DFT results

With r²SCAN, we obtain for the (100) surface of Ag2Au3 (P4/m) a work function Φ of 4.80 eV. With r²SCAN, we obtain for a (112)-oriented surface of vanadium molybdenum hydride V$_{2}$Mo$_{3}$H (I$\bar{4}$m2) a work function Φ of 4.05 eV.